## Al₂Cu₅ (R3̄m)
EAM (force field) results
single-crystal elastic constant C44: 53.94 GPa
Voigt-Reuss-Hill Poisson ratio ν_VRH: 0.332
polycrystalline longitudinal sound velocity: 5.693 km/s
transverse sound velocity v_t of the polycrystalline aggregate: 2.852 km/s
Debye temperature from elastic wave velocities: 409.3 K

## TaIr2Cu (I4/mmm)
PET-MAD-S 1.6 (machine-learned potential) results
single-crystal elastic constant C44: 129.2 GPa
Voigt-Reuss-Hill Poisson ratio ν_VRH: 0.337
polycrystalline longitudinal sound velocity: 4.404 km/s
transverse sound velocity v_t of the polycrystalline aggregate: 2.183 km/s
Debye temperature from elastic wave velocities: 298.5 K

## W₅V₄Nb (P4/mmm)
SevenNet-0 (machine-learned potential) results
single-crystal elastic constant C44: 20.86 GPa
Voigt-Reuss-Hill Poisson ratio ν_VRH: 0.434
polycrystalline longitudinal sound velocity: 4.543 km/s
transverse sound velocity v_t of the polycrystalline aggregate: 1.550 km/s
Debye temperature from elastic wave velocities: 211.2 K

## Ni₂Mn₃ (P4/mmm)
PET-OMat-S (machine-learned potential) results
single-crystal elastic constant C44: 93.45 GPa
Voigt-Reuss-Hill Poisson ratio ν_VRH: 0.334

## AlHg₂CuSe₄ (I4̄)
MACE-MPA-0 (machine-learned potential) results
single-crystal elastic constant C44: 26.42 GPa
Voigt-Reuss-Hill Poisson ratio ν_VRH: 0.340
polycrystalline longitudinal sound velocity: 3.353 km/s
transverse sound velocity v_t of the polycrystalline aggregate: 1.649 km/s
Debye temperature from elastic wave velocities: 185.5 K

## Ni₈Ti (I4/mmm)
SevenNet-0 (machine-learned potential) results
single-crystal elastic constant C44: 101.3 GPa
Voigt-Reuss-Hill Poisson ratio ν_VRH: 0.335
polycrystalline longitudinal sound velocity: 5.902 km/s
transverse sound velocity v_t of the polycrystalline aggregate: 2.943 km/s
Debye temperature from elastic wave velocities: 441.5 K

## Pt₄Fe (I4/m)
MEAM (force field) results
single-crystal elastic constant C44: 93.75 GPa
Voigt-Reuss-Hill Poisson ratio ν_VRH: 0.379
polycrystalline longitudinal sound velocity: 4.343 km/s
transverse sound velocity v_t of the polycrystalline aggregate: 1.917 km/s
Debye temperature from elastic wave velocities: 264.7 K

## Y4Rh2Au (R-3m)
PET-MAD-S 1.6 (machine-learned potential) results
single-crystal elastic constant C44: 35.57 GPa
Voigt-Reuss-Hill Poisson ratio ν_VRH: 0.389
polycrystalline longitudinal sound velocity: 3.605 km/s
transverse sound velocity v_t of the polycrystalline aggregate: 1.535 km/s
Debye temperature from elastic wave velocities: 180.5 K

## SnAg₄Se₅ (I4/m)
MACE-MPA-0 (machine-learned potential) results
single-crystal elastic constant C44: 14.83 GPa
Voigt-Reuss-Hill Poisson ratio ν_VRH: 0.342
polycrystalline longitudinal sound velocity: 3.304 km/s
transverse sound velocity v_t of the polycrystalline aggregate: 1.617 km/s
Debye temperature from elastic wave velocities: 192.8 K

## InGaBi2 (I-42d)
PET-MAD-S 1.6 (machine-learned potential) results
single-crystal elastic constant C44: 26.65 GPa
Voigt-Reuss-Hill Poisson ratio ν_VRH: 0.266
polycrystalline longitudinal sound velocity: 2.983 km/s
transverse sound velocity v_t of the polycrystalline aggregate: 1.684 km/s
Debye temperature from elastic wave velocities: 170.3 K

## ZnCoRhTi (F4̄3m)
PBEsol results
single-crystal elastic constant C44: 107.6 GPa
Voigt-Reuss-Hill Poisson ratio ν_VRH: 0.312
polycrystalline longitudinal sound velocity: 6.044 km/s
transverse sound velocity v_t of the polycrystalline aggregate: 3.157 km/s
Debye temperature from elastic wave velocities: 450.4 K

## Al₃AgY₃Ge₂ (P6̄2m)
PET-OMat-S (machine-learned potential) results
single-crystal elastic constant C44: 62.50 GPa
Voigt-Reuss-Hill Poisson ratio ν_VRH: 0.277
polycrystalline longitudinal sound velocity: 4.986 km/s
transverse sound velocity v_t of the polycrystalline aggregate: 2.768 km/s
Debye temperature from elastic wave velocities: 335.1 K

## SnLa₂I₂ (P3̄m1)
PET-OMat-S+D3(BJ) (machine-learned potential) results
single-crystal elastic constant C44: 9.87 GPa
Voigt-Reuss-Hill Poisson ratio ν_VRH: 0.294

## AuPO₄ (I4̄)
PBEsol results
single-crystal elastic constant C44: 30.37 GPa
Voigt-Reuss-Hill Poisson ratio ν_VRH: 0.205
polycrystalline longitudinal sound velocity: 4.316 km/s
transverse sound velocity v_t of the polycrystalline aggregate: 2.630 km/s
Debye temperature from elastic wave velocities: 372.3 K

## RuCo2Cu (R3m)
SevenNet-l3i5 (machine-learned potential) results
single-crystal elastic constant C44: 40.18 GPa
Voigt-Reuss-Hill Poisson ratio ν_VRH: 0.365

## BiMgBaH (P4/nmm)
MACE-MPA-0 (machine-learned potential) results
single-crystal elastic constant C44: 28.52 GPa
Voigt-Reuss-Hill Poisson ratio ν_VRH: 0.230
polycrystalline longitudinal sound velocity: 3.008 km/s
transverse sound velocity v_t of the polycrystalline aggregate: 1.780 km/s
Debye temperature from elastic wave velocities: 196.4 K

## Ti2V2AlN3 (P63/mmc)
GFN1-xTB (tight binding) results
single-crystal elastic constant C44: 73.80 GPa
Voigt-Reuss-Hill Poisson ratio ν_VRH: 0.267

## Ag₃Ca₃As₂Sb (P6̄2m)
PET-OMat-S (machine-learned potential) results
single-crystal elastic constant C44: 34.32 GPa
Voigt-Reuss-Hill Poisson ratio ν_VRH: 0.261
polycrystalline longitudinal sound velocity: 4.119 km/s
transverse sound velocity v_t of the polycrystalline aggregate: 2.344 km/s
Debye temperature from elastic wave velocities: 272.9 K

## BiYLa (I4/mmm)
SevenNet-0 (machine-learned potential) results
single-crystal elastic constant C44: 16.51 GPa
Voigt-Reuss-Hill Poisson ratio ν_VRH: 0.337
polycrystalline longitudinal sound velocity: 3.190 km/s
transverse sound velocity v_t of the polycrystalline aggregate: 1.580 km/s
Debye temperature from elastic wave velocities: 167.7 K

## Ni₇As₂Te (I4/mmm)
PET-OMat-S (machine-learned potential) results
single-crystal elastic constant C44: 59.32 GPa
Voigt-Reuss-Hill Poisson ratio ν_VRH: 0.401
polycrystalline longitudinal sound velocity: 4.719 km/s
transverse sound velocity v_t of the polycrystalline aggregate: 1.915 km/s
Debye temperature from elastic wave velocities: 271.7 K

## Sn₂BeMgAs₄ (I4̄)
PBEsol results
single-crystal elastic constant C44: 38.25 GPa
Voigt-Reuss-Hill Poisson ratio ν_VRH: 0.286
polycrystalline longitudinal sound velocity: 4.512 km/s
transverse sound velocity v_t of the polycrystalline aggregate: 2.469 km/s
Debye temperature from elastic wave velocities: 281.9 K
hole eff. mass (directional harmonic avg.): 0.111 m0

## TlLi₂AsS₄ (I4̄2m)
PET-MAD-S 1.6 (machine-learned potential) results
single-crystal elastic constant C44: 11.90 GPa
Voigt-Reuss-Hill Poisson ratio ν_VRH: 0.305
polycrystalline longitudinal sound velocity: 3.584 km/s
transverse sound velocity v_t of the polycrystalline aggregate: 1.899 km/s
Debye temperature from elastic wave velocities: 223.1 K

## FeCo2Ni2 (R3m)
MACE-MPA-0 (machine-learned potential) results
single-crystal elastic constant C44: 73.99 GPa
Voigt-Reuss-Hill Poisson ratio ν_VRH: 0.300
polycrystalline longitudinal sound velocity: 5.861 km/s
transverse sound velocity v_t of the polycrystalline aggregate: 3.135 km/s
Debye temperature from elastic wave velocities: 466.3 K

## GaNiLa (P6₃/mmc)
PET-OMat-S (machine-learned potential) results
remark: doubtful: it relaxed to a cell whose proportions differ from the given one's by over 8%
single-crystal elastic constant C44: 20.28 GPa
Voigt-Reuss-Hill Poisson ratio ν_VRH: 0.404
polycrystalline longitudinal sound velocity: 3.599 km/s
transverse sound velocity v_t of the polycrystalline aggregate: 1.444 km/s
Debye temperature from elastic wave velocities: 176.0 K